Simulation summary

tetragonal Sr$_2$Ag(101) surface (I4/mcm), t$_{film}$ = 13.2 Å by DFT (PBEsol) => γ$_{surf}$ 0.5 J/m2
orthorhombic Ag$_5$Sn(100) surface (Cmmm), t$_{film}$ = 6.3 Å by WC => γ$_{surf}$ 1.1 J/m2
tetragonal Al$_5$P$_2$Sb$_3$(100) surface (I$\bar{4}$m2), t$_{film}$ = 4.2 Å by DFT-LDA (remark: doubtful: it includes the strain energy of another functional's geometry) => γ$_{surf}$ 0.7 J/m2
monoclinic Ba$_3$Ag$_4$Sn$_2$(010) surface (C2/m), t$_{film}$ = 9.6 Å by HISS (remark: doubtful: it includes the strain energy of another functional's geometry) => γ$_{surf}$ 0.6 J/m2
tetragonal YCuP(110) surface (I4$_1$md), t$_{film}$ = 5.5 Å by r2SCAN meta-GGA => γ$_{surf}$ 1.4 J/m2
rhombohedral Sc$_4$PtCu$_2$Ga(10$\bar{1}$0) surface (R$\bar{3}$m), t$_{film}$ = 4.0 Å by DFT (PBEsol) => γ$_{surf}$ 1.6 J/m2
rhombohedral HfZr$_2$NbN$_4$(11$\bar{2}$0) surface (R3m), t$_{film}$ = 6.4 Å by HSE03 (remark: doubtful: it includes the strain energy of another functional's geometry) => γ$_{surf}$ 2.7 J/m2
rhombohedral Ti$_2$NAs(11$\bar{2}$0) surface (R3m), t$_{film}$ = 9.4 Å by DFT-LDA (remark: doubtful: it includes the strain energy of another functional's geometry) => γ$_{surf}$ 2.3 J/m2
Ga3Al2N2Sb3 (Cm), (010) surface, 7.7 Å film by HSE06 hybrid DFT (remark: doubtful: it includes the strain energy of another functional's geometry) => γ$_{surf}$ 0.0 J/m2
trigonal SrLaIr$_2$Ga$_2$(11$\bar{2}$0) surface (P$\bar{3}$m1), t$_{film}$ = 8.6 Å by vdW-DF-cx (remark: doubtful: it includes the strain energy of another functional's geometry) => γ$_{surf}$ 1.3 J/m2
NpN (Fm-3m), (001) surface, 4.8 Å film by HSE06 hybrid DFT (remark: doubtful: it includes the strain energy of another functional's geometry) => γ$_{surf}$ 0.8 J/m2
Sr3Mg2Zn7 (C2/m), (100) surface, 9.3 Å film by HSE06 hybrid DFT (remark: doubtful: it includes the strain energy of another functional's geometry) => γ$_{surf}$ 0.7 J/m2
monoclinic Ni$_2$Ge$_3$O$_8$(110) surface (C2/m), t$_{film}$ = 14.6 Å by rigid-ion Morse (force field) => γ$_{surf}$ 1.7 J/m2
trigonal Y$_3$PSe$_2$(10$\bar{1}$0) surface (P$\bar{3}$m1), t$_{film}$ = 13.8 Å by DFT (PBEsol) => γ$_{surf}$ 1.3 J/m2
TaNb2Mo3 (Amm2), (010) surface, 9.6 Å film by r2SCAN+SOC (remark: doubtful: it includes the strain energy of another functional's geometry) => γ$_{surf}$ 3.3 J/m2
rhombohedral HgGaSbTe(11$\bar{2}$0) surface (R3m), t$_{film}$ = 6.6 Å by HSE06 hybrid DFT (remark: doubtful: it includes the strain energy of another functional's geometry) => γ$_{surf}$ 0.3 J/m2
MnBSi (P21/m), (010) surface, 4.3 Å film by DFT (PBEsol) => γ$_{surf}$ 2.7 J/m2
tetragonal Ca$_6$AuAg(100) surface (I4/mmm), t$_{film}$ = 13.0 Å by r2SCAN meta-GGA => γ$_{surf}$ 0.6 J/m2
Ce-Ru-Sn compound CeRu4Sn6 (No. 121), (100) surface, 10.3 Å film by r2SCAN+SOC (remark: doubtful: it includes the strain energy of another functional's geometry) => γ$_{surf}$ 1.8 J/m2
tetragonal Mg$_3$IrAu$_2$(110) surface (P4/mmm), t$_{film}$ = 6.6 Å by r2SCAN+SOC (remark: doubtful: it includes the strain energy of another functional's geometry) => γ$_{surf}$ 1.3 J/m2
ZrTiPdIn (P4mm), (110) surface, 8.5 Å film by r2SCAN meta-GGA => γ$_{surf}$ 1.4 J/m2
cubic Ni$_2$As(111) surface (Fm$\bar{3}$m), t$_{film}$ = 6.2 Å by BLYP (remark: doubtful: it includes the strain energy of another functional's geometry) => γ$_{surf}$ 0.4 J/m2
tetragonal Ir$_2$Co(110) surface (I4/mmm), t$_{film}$ = 9.4 Å by HSE06 hybrid DFT (remark: doubtful: it includes the strain energy of another functional's geometry) => γ$_{surf}$ 2.8 J/m2
monoclinic MgHgZnTe$_3$(010) surface (Cm), t$_{film}$ = 8.9 Å by SevenNet-0 (machine-learned potential) => γ$_{surf}$ 0.2 J/m2
InAl4As3Sb2 (Imm2), (010) surface, 6.3 Å film by r2SCAN meta-GGA => γ$_{surf}$ 0.7 J/m2
cubic LaN$_2$(110) surface (Fm$\bar{3}$m), t$_{film}$ = 8.1 Å by r2SCAN meta-GGA => γ$_{surf}$ -2.1 J/m2
ruthenium chromium oxide RuCrO4 (No. 65), (010) surface, 9.6 Å film by DFT (PBEsol) (remark: doubtful) => γ$_{surf}$ 1.0 J/m2
hexagonal Zr$_3$Pt$_2$PdZn$_3$(10$\bar{1}$0) surface (P$\bar{6}$2m), t$_{film}$ = 18.6 Å by MACE-MPA-0 (machine-learned potential) => γ$_{surf}$ 1.8 J/m2
tetragonal SrIr$_2$Ge$_2$(100) surface (I4/mmm), t$_{film}$ = 4.2 Å by DFT (PBEsol) => γ$_{surf}$ 1.5 J/m2
orthorhombic CaLa$_2$Pt$_2$PdSn$_3$(110) surface (Amm2), t$_{film}$ = 7.9 Å by HSE06 hybrid DFT (remark: doubtful: it includes the strain energy of another functional's geometry) => γ$_{surf}$ 1.1 J/m2
SrIr2In2 (P4/nmm), (100) surface, 9.0 Å film by HSE06 hybrid DFT (remark: doubtful: it includes the strain energy of another functional's geometry) => γ$_{surf}$ 0.9 J/m2
In2Te (P-3m1), (0001) surface, 16.6 Å film by r2SCAN+SOC => γ$_{surf}$ 0.3 J/m2